DFT results

Within harmonic transition-state theory on rev-vdW-DF2, the dissociation of adsorbed HCOOH into adsorbed COOH and H on CH2CHCH2-precovered Mo(110) (2.7 CH2CHCH2 per nm²) (surface cell area 1.12 nm²) (remark: this method missed its lab check on clean surfaces' barriers; the barrier may be far too high, as the path may not begin at the reactant's lowest pose) is found to have a log10 of the forward rate constant in s⁻¹ (200 °C) of 10.6, a log10 of the forward rate constant in s⁻¹ (300 °C) of 11.1 and a log10 of the forward rate constant in s⁻¹ (400 °C) of 11.5.
the reaction CH3CHCH2* → CH2CHCH2* + H* on Rh(100) was studied in harmonic transition-state theory on rev-vdW-DF2 (remark: this method missed its lab check on barriers), where its log10 of the forward rate constant in s⁻¹ (200 °C) equals 11.1, its log10 of the forward rate constant in s⁻¹ (300 °C) equals 11.4, its log10 of the forward rate constant in s⁻¹ (400 °C) equals 11.6, its log10 of the backward rate constant in s⁻¹ (300 °C, per site at unit coverages) equals 6.8 and its log10 of the reaction probability per collision from the gas (300 °C) equals 0.0.
the surface step CNH2* → NH2* + C* over Al/Cu-terminated θ-CuAl2(101) was studied in harmonic transition-state theory on RPBE//rev-vdW-DF2, where its log10 of the forward rate constant in s⁻¹ (200 °C) equals 6.8, its log10 of the forward rate constant in s⁻¹ (300 °C) equals 8.0 and its log10 of the forward rate constant in s⁻¹ (400 °C) equals 8.9.
the reaction Ru(acac)2(CO)2* → Ru(CH3C(O)CHC(CH2)O)(acac)(CO)2* + H* on Ru(10-11) (acac: acetylacetonate) was studied in harmonic transition-state theory on optB88-vdW//rev-vdW-DF2 (remark: the same calculation in rev-vdW-DF2 missed its lab check on barriers; close to its periodic image, so may depend on the cell's size), where its log10 of the forward rate constant in s⁻¹ (200 °C) equals 11.9, its log10 of the forward rate constant in s⁻¹ (300 °C) equals 12.0, its log10 of the forward rate constant in s⁻¹ (400 °C) equals 12.1, its log10 of the backward rate constant in s⁻¹ (300 °C, per site at unit coverages) equals 3.2 and its log10 of the reaction probability per collision from the gas (300 °C) equals 0.0.
H2O* dissociation to OH* + H* on the RuAl(110) surface exposing both Al and Ru was studied in harmonic transition-state theory on RPBE//rev-vdW-DF2, where its log10 of the forward rate constant in s⁻¹ (200 °C) equals 6.6, its log10 of the forward rate constant in s⁻¹ (300 °C) equals 7.5, its log10 of the forward rate constant in s⁻¹ (400 °C) equals 8.2, its log10 of the backward rate constant in s⁻¹ (300 °C, per site at unit coverages) equals 2.1 and its log10 of the reaction probability per collision from the gas (300 °C) equals -6.2.
the reaction SiH3Cl* → SiH3* + Cl* on Si-terminated tetragonal MoSi2(112) precovered with 9.7 CO per nm² (1.24 nm² cell) was studied in harmonic transition-state theory on r2SCAN+rVV10//rev-vdW-DF2 (remark: the same calculation in rev-vdW-DF2 missed its lab check on clean surfaces' barriers; the surface itself rearranges; the layer rearranges into a lower form than its reference; an adsorbed state may be short-lived; the layer has a lower arrangement that the search missed; counts from the reactant's rearranged layer; the top may be too high, as its layer is in a higher form than the reactant's; may include a further rebuilding of the surface; only an estimate, as no saddle converged), where its log10 of the forward rate constant in s⁻¹ (200 °C) equals -10.0, its log10 of the forward rate constant in s⁻¹ (300 °C) equals -6.3 and its log10 of the forward rate constant in s⁻¹ (400 °C) equals -3.7.
Within harmonic transition-state theory on optB88-vdW//rev-vdW-DF2, the reaction CHCHCC(O)CH2CH2CC* + O* → CCHCC(O)CH2CH2CC* + OH* on Ir(100) (remark: the same calculation in rev-vdW-DF2 missed its lab check on barriers) is found to have a log10 of the forward rate constant in s⁻¹ (200 °C, per site at unit coverages) of 3.3, a log10 of the forward rate constant in s⁻¹ (300 °C, per site at unit coverages) of 5.0, a log10 of the forward rate constant in s⁻¹ (400 °C, per site at unit coverages) of 6.2 and a log10 of the backward rate constant in s⁻¹ (300 °C, per site at unit coverages) of 8.0.
Within harmonic transition-state theory on rev-vdW-DF2, the reaction Co(iPr-amd)2* → Co(iPr-amd)* + iPr-amd* on Co/Si-terminated CoSi(100) precovered with 14.1 Si per nm² (1.56 nm² cell, iPr-amd: N,N'-diisopropylacetamidinate) (remark: this method missed its lab check on clean surfaces' barriers; the barrier may be far too high, as the path may not begin at the reactant's lowest pose; the path may rise further; only an estimate, as no saddle converged; may be too fast, as any rise to the separated fragments isn't counted) is found to have a log10 of the forward rate constant in s⁻¹ (200 °C) of 6.4, a log10 of the forward rate constant in s⁻¹ (300 °C) of 7.6, a log10 of the forward rate constant in s⁻¹ (400 °C) of 8.3 and a log10 of the reaction probability per collision from the gas (300 °C) of 0.0.
Within harmonic transition-state theory on RPBE//rev-vdW-DF2, the reaction Al(CH3CH(CH2)CH3)(acac)* → Al(acac)* + CH3CH(CH2)CH3* on Al-terminated NiAl(100) (acac: acetylacetonate) is found to have a log10 of the forward rate constant in s⁻¹ (200 °C) of -5.6, a log10 of the forward rate constant in s⁻¹ (300 °C) of -2.4, a log10 of the forward rate constant in s⁻¹ (400 °C) of -0.2 and a log10 of the backward rate constant in s⁻¹ (300 °C, per site at unit coverages) of 1.5.
the reaction Ti(N(CH3)2)2Cl2* + Si* → Ti(N(CH3)2)2Cl* + SiCl* on Si/Ti-terminated C54-TiSi2(131) (axes a < b < c) was studied in harmonic transition-state theory on optB88-vdW//rev-vdW-DF2 (remark: the same calculation in rev-vdW-DF2 missed its lab check on barriers; the saddle has no imaginary mode on a rigid slab; the barrier may be too low, as DFT didn't follow the whole path), where its log10 of the forward rate constant in s⁻¹ (200 °C, per site at unit coverages) equals 0.4, its log10 of the forward rate constant in s⁻¹ (300 °C, per site at unit coverages) equals 2.9, its log10 of the forward rate constant in s⁻¹ (400 °C, per site at unit coverages) equals 4.6 and its log10 of the backward rate constant in s⁻¹ (300 °C, per site at unit coverages) equals 2.2.
Within harmonic transition-state theory on rev-vdW-DF2, the reaction Ni(iPr-dad)* → Ni* + iPr-dad* on Ni/Si-terminated NiSi(010) (axes b < a < c) (iPr-dad: 1,4-diisopropyl-1,4-diazabutadiene) (remark: this method missed its lab check on barriers; the surface itself rearranges) is found to have a log10 of the forward rate constant in s⁻¹ (200 °C) of 8.2, a log10 of the forward rate constant in s⁻¹ (300 °C) of 9.0 and a log10 of the forward rate constant in s⁻¹ (400 °C) of 9.5.